DFT results

r²SCAN run on amorphous In-Ga-Zn oxide (In:Ga:Zn = 2:3:1), O atom (bonded to 2 In, 1 Ga and 1 Zn at 1.95 to 2.34 Å), defect-free, quenched sample 7 (remark: such values missed their lab check; a learned potential made the glass) finished: ¹⁷O C_Q = 2.81 MHz, electric field gradient asymmetry parameter = 0.62
HSE06 on r2SCAN geometries run on non-crystalline In–Ga–Zn oxide with [In]:[Ga]:[Zn] = 1:4:1, O atom (bonded to 1 In, 1 Ga and 1 Zn; 3.29 Å from the defect) at an O vacancy (charge 0; the missing O was bonded to 1 In, 2 Ga and 1 Zn; nearest metals Ga at 1.5 Å, Zn at 1.8 Å, In at 2.3 Å, Ga at 2.8 Å and Zn at 3.1 Å) (remark: such values missed their lab check; a learned potential made the glass) finished: ¹⁷O C_Q = 4.63 MHz
r²SCAN run on amorphous In-Zn oxide (In:Zn = 1:2), O atom (bonded to 4 Zn at 1.95 to 2.06 Å), defect-free, quenched sample 5 (remark: such values missed their lab check; a learned potential made the glass) finished: ¹⁷O C_Q = -2.11 MHz, electric field gradient asymmetry parameter = 0.74
HSE06 on r2SCAN geometries run on In-Ga-O in the amorphous phase (In:Ga at. ratio 2:1), O atom (neighbours Ga at 1.96 Å (which has 5 O), In at 2.11 Å (5 O), In at 2.19 Å (5 O); 2.8 Å from the defect) at an O vacancy holding one H (charge +1; as H on metal; the missing O was bonded to 2 In and 1 Ga; nearest metals Ga at 1.9 Å, In at 2.1 Å, In at 2.4 Å, Ga at 3.0 Å and In at 3.1 Å) (remark: such values missed their lab check; a learned potential made the glass) finished: ¹⁷O C_Q = 4.57 MHz, electric field gradient asymmetry parameter = 0.22